Calculated properties

DD-PBE0 on HSE06 geometries run on polar orthorhombic HfO2 (No. 29), (Ta_Hf–Zr_Hf) defect complex, charge -1, spin 1, about C1 symmetry, nucleus: Ta with 7 O at 2.12 to 2.30 Å, part of the defect and with the most spin (remark: transition-metal guests' couplings missed their lab check; the electron may be partly the host's own; the orbital term is left out, and may be large; the isotropic part lacks core polarization) finished: ¹⁸¹Ta anisotropic hyperfine parameter b (A∥ = a + 2b) = 15.6 MHz
ωB97M-V/SMD//B3LYP-D4 run on aqueous In-As scission with HF2⁻ as the etching species (In(OH)2(H2O)-AsH2 cluster for InAs), 3 extra explicit H2O, [etchant] = 1 M, incoming ligand coordinates to the metal first (remark: this method missed its lab check; includes the metal's uptake of water; the metal may hold too few waters) finished: electronic energy ΔE of intermediate 1 (bond unbroken, new ligand other than H₂O on the metal centre) with respect to the free reactants = -110.4 kJ/mol, electronic energy at the third saddle point (forming In···F bond) with the separated reactants taken as zero = -27.5 kJ/mol
r2SCAN+rVV10 run on initially bare TiN(100), after adsorbing 1.4 I per nm², reaction I(g) → I(surface), 0.71 nm² cell (remark: not checked against measurements) finished: mean ΔE_rxn from zero up to this coverage = -3.16 eV
HSE06 ΔSCF on r2SCAN+rVV10 geometries run on hydroxylated monoclinic ZrO2(-111), with 4.5 bridging OH per nm², surface O atom (bonded to 3 Zr, and to Zr of the adsorbate; 1.0 Å below the adsorbate-free surface's top heavy atom; one of 2 alike) beside the adsorbed product of the step O-H* + O-Zr(NMe2)3* → (O)2Zr(NMe2)2* + HNMe2 (earlier: Zr(NMe2)4 binds at O-H and loses NMe2 as HNMe2), coverage 0.75 per nm² (remark: its lab check passed, but had no case like this; the product may have lower forms) finished: O 1s core-level binding energy (CLBE, from the surface's pre-adsorption vacuum level, aligned to one measured peak) = 534.27 eV, O 1s relative binding energy (substrate line set to zero) = -0.37 eV
ωB97M-V/C-PCM//B3LYP-D4 run on aqueous Si–N hydrolysis of the Si(OH)3-NHSiH3 cluster model of SiN_x with water as the attacking species, neat H₂O, associative path, 6 added explicit H₂O (remark: this method missed its lab check; ωB97M-V's Si-N barriers are far below those from measured etch rates) finished: activation free energy at 25 °C (largest rise from the reactants or any earlier minimum) = 78.4 kJ/mol, log10 of the Eyring rate constant per bond (s⁻¹) in pure water at 25 °C = -0.9
r2SCAN run on Ru (Fm-3m), under a constant hydrostatic pressure of 4 GPa, in tension along [111], other stresses relaxed, stress and strain counted from the hydrostatic state finished: volume strain ε_V in tension at ε = 1% = 0.6 %, volume strain ε_V in tension at ε = 2.5% = 1.6 %
LC-ωPBE-D3(BJ)/SMD//B3LYP-D4 with no outer waters run on aqueous conversion of [Y(C2H4NO2)2(H2O)4]⁺ (dodecahedral, singlet, ligand bound by 2 amine N and 2 carboxyl O) to [Y(C2H4NO2)2(H2O)5]⁺ (capped square antiprismatic, singlet, ligand bound by 2 amine N and 2 carboxyl O), balanced by liquid water; ligand, in any protonation state: glycinate (remark: not checked against measurements) finished: ΔG⦵ at 25 °C = 25.5 kJ/mol
PBEsol run on P42/nmc tetragonal Hf0.5Zr0.5O2 containing 6.25% magnesium and 12.5% niobium on the metal sites, stress-free, Hf13Zr13Nb4Mg2O64 SQS supercell, one configuration (remark: not checked against measurements; the tetragonal cell is distorted, and is tetragonal only on average) finished: average high-frequency dielectric constant ε_∞ = 5.46
HSE06 ΔSCF on r2SCAN+rVV10 geometries run on amorphous Ta2O5 surface with OH at an areal density of 4.7 nm⁻², O atom (in C6H19N3OTa; bonded to H and Ta; accepting an H bond from O, donating an H bond to O) of the adsorbed product of the step O-Ta(NMe2)4* + H2O → O-Ta(NMe2)3(OH)* + HNMe2 (earlier: Ta(NMe2)5 binds at O-H and loses NMe2 as HNMe2), 0.79 nm⁻² coverage (remark: its lab check passed, but had no case like this; one small patch, and a learned potential made the glass; the surface is metastable, as it has a lower form; the product may have lower forms) finished: O 1s core-level binding energy (CLBE, from the surface's pre-adsorption vacuum level, aligned to one measured peak) = 535.99 eV, O 1s relative binding energy (substrate line set to zero) = 0.68 eV
PBEsol run on Si_Ti in an amorphous HfO2/amorphous SiO2 stack between TiN(001) electrodes with 1.7 excess O per nm², in the electrode's outer plane at interface 1 (with the amorphous HfO2), at a site bonded to 5 N + 1 O, 8.6×10¹³ per cm² (remark: one site in one model) finished: Bader partial charge of Si = 2.96 e
r2SCAN+rVV10//rev-vdW-DF2 run on surface reaction NiCl2* + H* → NiCl* + HCl* on the Al-terminated NiAl(100) surface (remark: the same calculation in rev-vdW-DF2 missed its lab check; freeing the products takes more than this barrier; only an estimate, as no saddle converged; a reactant or product has no intact minimum) finished: energy barrier measured from the isolated adsorbed reactants = 2.35 eV
r2SCAN run on amorphous In-Zn oxide (In:Zn = 1:3), O atom (bonded to 2 In and 2 Zn; 3.12 Å from the defect) at interstitial H (charge +1; as a hydroxyl; nearest metals Zn at 2.2 Å, Zn at 2.5 Å, In at 2.7 Å, In at 2.8 Å and Zn at 2.8 Å) (remark: not checked against measurements; a learned potential made the glass; without the cell's charged background, about 0.2 eV higher per unit of positive charge; with the core hole its sign may differ) finished: O 1s XPS binding energy shift (initial-state approximation) referenced to the mean of all O sites in the defect-free film = 0.35 eV, O 1s binding energy shift without final-state effects, relative to the same atom in the absence of the defect = 0.12 eV
r2SCAN on HSE06 geometries run on anatase TiO2 (No. 141), Co_Ti, charge +1, spin 1, about Cs symmetry, nucleus: Co with 6 O at 1.77 to 1.94 Å, part of the defect and with the most spin (remark: not checked against measurements; a lower, rearranged state exists) finished: ⁵⁹Co NQCC = -82.5 MHz
r2SCAN+rVV10 run on 4H-SiC(000-1) (top C atoms each bonded to one H) after replacing 9.2 H/nm² with Br, periodic surface cell, 0.98 nm² in area (remark: a rebuilt layer, which a real surface needn't reach; on the hexagonally stacked one of this polytype's two terraces) finished: number of broken back bonds per cell = 27
r2SCAN run on TaN (P-62m), dissolved Co, rich limits set by the pure elements or spontaneous vacancies, ignoring other compounds (remark: not checked against measurements; may not be converged with the cell's size; this route is in doubt) finished: equilibrium E_a for interstitial diffusion from the ground-state site, Ta-rich = 4.56 eV, equilibrium E_a for interstitial diffusion from the ground-state site, N-rich = 7.26 eV
RPBE ΔSCF on r2SCAN+rVV10 geometries run on adsorbate-free Cu (100) facet, surface Cu atom (bonded to 8 Cu, and to Zn of the adsorbate; level with the adsorbate-free surface's top heavy atom; one of 4 alike) beside the adsorbed product of the step ZnEt2 → ZnEt* + Et*, 0.99 nm⁻² coverage (remark: its lab check passed, but had no case like this; the product may have lower forms) finished: BE(Cu 2p3/2) relative to the Fermi edge with single-line experimental calibration = 932.65 eV, Cu 2p3/2 relative binding energy (substrate line set to zero) = -0.16 eV